Relaxed structures from a DFT study of the aqueous cleavage of the Si-O bond of Si(OH)2-O in the ring Si(OH)2O(SiH2O) (a cluster model of strained SiO2) by water (helped by NH3); 3 further explicit waters

They can include metastable forms and fragments. Learned potentials proposed many of the starting structures.

The reactants' complex (15 H, 1 N, 8 O and 2 Si atoms, singlet), relaxed in B3LYP-D4 in a continuum of water:
26
pbc="F F F"
O 0.295 -0.021 -1.885
Si 0.152 -1.289 -0.865
O 1.125 -1.287 0.367
O -1.507 -1.55 -0.486
Si -1.563 -2.923 -1.449
O 0.056 -2.692 -1.819
O 0.954 2.291 -0.618
N 2.975 0.639 0.513
O -3.035 0.686 -0.061
O 0.217 -0.132 2.599
O -0.943 1.988 1.253
H 0.567 0.853 -1.502
H 0.234 2.278 0.075
H -1.823 -4.162 -0.692
H -2.459 -2.787 -2.612
H 2.454 1.453 0.131
H 0.895 3.15 -1.063
H 3.814 0.466 -0.049
H 3.253 0.827 1.481
H 2.308 -0.199 0.469
H -3.232 1.08 -0.924
H -2.56 -0.153 -0.266
H -0.432 -0.707 3.03
H 0.531 -0.64 1.798
H -0.564 1.249 1.789
H -1.711 1.582 0.786

The products' complex (15 H, 1 N, 8 O and 2 Si atoms, singlet), relaxed in B3LYP-D4 in a continuum of water:
26
pbc="F F F"
O 1.137 2 1.272
Si -0.456 1.64 1.245
O -1.25 2.824 2.056
O -0.76 0.194 1.921
Si -0.339 -1.421 1.896
O 0.672 -1.784 0.711
O -1 1.679 -0.297
N 0.966 0.596 -2.138
O 2.507 -0.043 0.152
O -0.378 -1.829 -1.652
O -2.558 -0.274 -1.203
H 3.39 -0.314 0.44
H -1.025 2.977 2.985
H -1.633 -2.153 1.785
H 0.237 -1.69 3.245
H 1.75 1.313 0.902
H 0.293 1.236 -1.679
H 0.5 -0.331 -2.24
H 1.268 0.963 -3.045
H 1.773 0.466 -1.497
H 1.865 -0.794 0.402
H -3.118 -0.683 -0.526
H 0.043 -1.893 -0.724
H -0.381 -2.721 -2.028
H -1.848 -0.941 -1.392
H -1.656 0.982 -0.588

An intermediate (15 H, 1 N, 8 O and 2 Si atoms, singlet), relaxed in B3LYP-D4 in a continuum of water:
26
pbc="F F F"
O -0.538 2.868 -0.745
Si -0.536 1.558 0.277
O -1.891 1.186 1.164
O 0.851 0.537 0.341
Si 1.584 1.356 1.607
O 0.321 2.404 1.642
O 1.84 -1.14 -1.541
N -0.184 -2.366 1.637
O -1.244 0.569 -1.084
O -1.755 -1.864 -0.49
O 0.228 0.272 -3.225
H -0.121 3.653 -0.362
H -1.847 1.502 2.077
H 1.736 0.514 2.814
H 2.884 1.948 1.223
H 1.477 -2.028 -1.405
H 1.484 -0.597 -0.793
H -0.321 -1.651 2.355
H 0.797 -2.31 1.355
H -0.31 -3.272 2.093
H -2.677 -1.988 -0.215
H -1.483 -0.402 -0.843
H -0.705 0.533 -1.938
H -1.189 -2.084 0.332
H 0.91 -0.273 -2.756
H 0.691 1.072 -3.519

An intermediate (15 H, 1 N, 8 O and 2 Si atoms, singlet), relaxed in B3LYP-D4 in a continuum of water:
26
pbc="F F F"
O 1.322 -0.289 -1.026
Si 0.211 0.974 -1.012
O -1.138 0.809 -0.051
O 0.7 2.478 -1.64
Si 1.514 3.077 -0.308
O 1.194 1.734 0.555
O -0.788 -1.619 2.455
N -0.249 -2.535 -0.16
O -0.651 0.443 -2.39
O -2.191 -1.779 -2.104
O 1.028 0.387 2.822
H 2.012 -0.176 -0.355
H -0.977 1.047 0.873
H 2.947 3.321 -0.6
H 0.897 4.326 0.2
H -0.164 -0.861 2.599
H -1.673 -1.227 2.502
H -0.497 -2.255 0.818
H 0.498 -1.898 -0.5
H 0.072 -3.507 -0.181
H -3.056 -1.498 -1.77
H -1.687 -0.938 -2.254
H -0.148 0.446 -3.215
H -1.069 -2.411 -0.793
H 0.778 0.998 3.531
H 1.115 0.954 2.003
